Calculated properties

With PBEsol+U, we obtain for the (001) surface of TiO2 in Pnma (18.1 Å film) a conduction band minimum below the vacuum level of 3.1 eV. In experiments on TiO2 (phase not stated), the electron affinity is 4.1 eV (from conduction band minimum versus vacuum).